Computed values

orthorhombic Ca$_{2}$CmO$_{4}$ in Pbam was studied in r²SCAN, where its electron DOS effective mass equals 3.7 mₑ, its effective DOS N$_{c}$ (T = 300 K) equals 1.8e+20 per cm³, its energy separation to the next conduction band of the same spin equals 0.19 eV, its hole eff. mass equals 3.0 mₑ, its hole DOS effective mass equals 6.6 mₑ and its effective valence band density of states (300 K) equals 4.2e+20 per cm³.
rhombohedral Mg$_{3}$CaFr$_{4}$F$_{12}$ in R$\bar{3}$m was studied in r²SCAN, where its electron DOS effective mass equals 0.39 mₑ, its effective DOS N$_{c}$ (T = 300 K) equals 6.2e+18 per cm³, its E$_{CB2}$ − E$_{CB1}$ equals 1.63 eV, its hole eff. mass equals 7.0 mₑ, its hole DOS effective mass equals 17 mₑ and its effective valence band density of states (300 K) equals 1.8e+21 per cm³.
orthorhombic V$_{2}$O$_{3}$F in Cmcm was studied in r2SCAN+U, where its electron DOS effective mass equals 1.6 mₑ, its effective DOS N$_{c}$ (T = 300 K) equals 5.3e+19 per cm³, its energy separation to the next conduction band of the same spin equals 0.11 eV, its energy offset to the CBM of the other spin channel equals 1.22 eV, its hole eff. mass equals 2.5 mₑ and its hole DOS effective mass equals 1.7 mₑ.
C6H5CuN4O2S in P21/c was studied in r2SCAN+rVV10, where its electron DOS effective mass equals 6.3 mₑ, its effective DOS N$_{c}$ (T = 300 K) equals 3.9e+20 per cm³, its E$_{CB2}$ − E$_{CB1}$ equals 0.00 eV, its hole eff. mass equals 6.8 mₑ, its hole DOS effective mass equals 9.0 mₑ and its effective valence band density of states (300 K) equals 6.8e+20 per cm³.